Computed values

With DFT (LDA), we obtain for Ge replacing Ga (Ge_Ga) in LaY2Ga6 (P-31m) (sublattice concentration 1/18) a DOS near EF (about ±0.4 eV) of 0.416 states/eV per atom.

Calculations on Mn replacing Nb (Mn_Nb) in A15 Nb3Ir (sublattice concentration 1/24) with DFT (r2SCAN) yield a DOS near EF (about ±0.4 eV) of 0.678 states/eV per atom, a spin polarization near the Fermi level of 3.58 % and a largest on-site spin moment of 3.434 Bohr magnetons.

Calculations on P replacing As (P_As) (next to 6 Cr and 3 Ti) in TiCrAs (P-62m) (sublattice concentration 1/9) with hybrid DFT (HSE06) yield a DOS near EF (about ±0.4 eV) of 0.444 states/eV per atom.

With DFT (r2SCAN), we obtain for Cu3SbSe4 (P-43m) a DOS near EF (about ±0.4 eV) of 0.398 states/eV per atom.

Calculations on Mg replacing Pd (Mg_Pd) in B20 PdAl (sublattice concentration 1/16) with hybrid DFT (HSE06) yield a DOS near EF (about ±0.4 eV) of 0.141 states/eV per atom.

With rev-vdW-DF2, we obtain for a neutral C interstitial (C_i) in Pd4Cu3Ga (I4/mmm) (32-atom supercell) a DOS near EF (about ±0.4 eV) of 0.363 states/eV per atom.

With hybrid DFT (HSE06), we obtain for Pb replacing Ti (Pb_Ti) in B11 TiAg (sublattice concentration 1/16) a DOS near EF (about ±0.4 eV) of 0.332 states/eV per atom.

With r2SCAN+SOC, we obtain for Pb replacing Au (Pb_Au) in Au3Cu (Pm-3m) (sublattice concentration 1/24) a DOS near EF (about ±0.4 eV) of 0.307 states/eV per atom.

Calculations on Si5C (P2/m) with vdW-DF2 yield a DOS near EF (about ±0.4 eV) of 0.079 states/eV per atom.

Calculations on Al replacing Co (Al_Co) in Sr2CoO2Cl2 (I4/mmm) (sublattice concentration 1/5) with r2SCAN+rVV10 yield a DOS near EF (about ±0.4 eV) of 0.097 states/eV per atom, a spin polarization near the Fermi level of -83.98 %, a total spin moment per cell of 11 Bohr magnetons and a largest on-site spin moment of 2.384 Bohr magnetons.

With hybrid DFT (HSE06), we obtain for MgHf5Ir6 (C2/m) a DOS near EF (about ±0.4 eV) of 0.323 states/eV per atom.

Calculations on a neutral vacant Sn site (Va_Sn) in Mg3Ag3Sn (P6_3/m) (28-atom supercell) with r2SCAN+SOC yield a DOS near EF (about ±0.4 eV) of 0.312 states/eV per atom.